According to GGA-PBE, tetragonal CsK4CuO3 (#123) has a mass per unit volume of 3.14 g/cm³, a formation energy with respect to competing phases of 25 meV/atom and an energy of cohesion of 2.91 eV atom⁻¹. According to GGA-PBE, V5GaAl2 (Pmm2) has a mass per unit volume of 5.58 g/cm³, a formation energy with respect to competing phases of 20 meV/atom, an energy of cohesion of 4.73 eV atom⁻¹ and a N(EF) of 0.91 per eV per atom. According to r²SCAN, rhombohedral CsLuS2 (#166) has a mass per unit volume of 5.55 g/cm³ and an energy of cohesion of 4.81 eV atom⁻¹. At the r²SCAN level, cubic MgNiZn2 (#216) shows a mass per unit volume of 6.50 g/cm³, an energy of cohesion of 2.44 eV atom⁻¹ and a N(EF) of 0.347 per eV per atom. At the r2SCAN+rVV10 level, orthorhombic K2PdSb2 (#63) shows a mass per unit volume of 4.44 g/cm³ and an energy of cohesion of 2.95 eV atom⁻¹. At the r2SCAN+D4 level, monoclinic LiAsTeS (#6) shows a mass per unit volume of 4.23 g/cm³. According to r2SCAN+rVV10, MnPO3F (P63mc) has a mass per unit volume of 3.52 g/cm³, a formation energy with respect to competing phases of 16 meV/atom and an energy of cohesion of 5.21 eV atom⁻¹. According to r2SCAN+U, rhombohedral Rb2LiCoF6 (#166) has a mass per unit volume of 4.21 g/cm³ and a formation energy with respect to competing phases of -22 meV/atom.